Computed values

lone Hf adatom on a suspended h-BN sheet, one layer thick, with one SW defect, in its most strongly bound position by r2SCAN+rVV10 (remark: the atom heals the defect) -> atom height above the monolayer mid-plane 2.11 Å, net atomic charge of Hf from Bader analysis 0.41 e, m_Hirshfeld(Hf) 1.26 μB, total spin moment of the cell 2 μB, nearest-neighbor Hf–N distance 2.54 Å, nearest-neighbor Hf–B distance 2.56 Å
one Cd atom on suspended single-layer h-BN with a 21.8° tilt GB made of 5-7 rings, N-N bonded, at the highest point of the minimum-energy path through the sheet by r2SCAN+rVV10 -> atom height above the monolayer mid-plane 0.05 Å, net atomic charge of Cd from Bader analysis 1.05 e, m_Hirshfeld(Cd) 0.00 μB, total spin moment of the cell 0.0 μB, nearest-neighbor Cd–N distance 1.99 Å, nearest-neighbor Cd–B distance 2.32 Å